First-principles data

Compound, Space group, System, Method, Remark, Result
reaction Ru(CH2CHCH2)2(cod)* + O* → Ru(CH2CHCH2)2* + cyclo[CH(O)CH2CH2CHCHCH2CH2CH]* on Ru(0001) precovered with 7.5 O per nm², -, "1.59 nm² cell, cod: 1,5-cyclooctadiene", optB88-vdW//rev-vdW-DF2, "the same calculation in rev-vdW-DF2 missed its lab check on clean surfaces' barriers; only an estimate, as no saddle converged", activation energy relative to the separately adsorbed reactants 3.69 eV
the reactant complex of the gas-phase protolysis NiCl2 + HN(CH3)2 → Ni(N(CH3)2)Cl + HCl, -, triplet, PBE0-D3(BJ)//ωB97X-D3(BJ), not checked against measurements, enthalpy at 298 K with respect to the infinitely separated reactants -143.4 kJ/mol
beta-gallium(III) oxide, -, "beryllium substituting for gallium next to an interstitial lithium atom, charge 0, on the Ga site with 4 O at 1.84 to 1.87 Å, atom: O with 1 Be at 1.59 Å, 1 Li at 1.79 Å and 2 Ga at 1.97 Å, 1.6 Å from the defect", r2SCAN ΔSCF, such values missed their lab check, "O 1s core-level shift relative to the same site in the perfect crystal 0.19 eV; O 1s BE shift referenced to the mean over O sites in the pristine host -0.03 eV; initial-state component of the oxygen 1s XPS chemical shift, referenced to the same crystallographic site in the defect-free host -0.13 eV; final-state term of the O 1s CLS (referenced to the equivalent site in the defect-free bulk) 0.32 eV"
Ni2Al3, P-3m1, "N migration by the interstitial mechanism, in the fastest direction, within the (001) plane", r2SCAN + harmonic transition-state theory, "not checked against measurements; the lowest interstitial has a host atom off its site, which may take a high barrier to reach; in the undisturbed crystal it would dissolve less, bind to vacancies more strongly and perhaps move faster; the barrier within one plane is at rougher settings; one hop wasn't confirmed by a DFT saddle, so a barrier may be higher; reaching this path from the most stable site may cost more", "common logarithm of the diffusion constant in m² s⁻¹ at 100 °C -17.1; common logarithm of the diffusion constant in m² s⁻¹ at 400 °C -13.0; common logarithm of the diffusion constant in m² s⁻¹ at 800 °C -11.1; effective activation energy of diffusivity, −k_B d(ln D)/d(1/T), at 400 °C 0.68 eV; log₁₀ of the diffusivity prefactor in m²/s at 400 °C -7.8"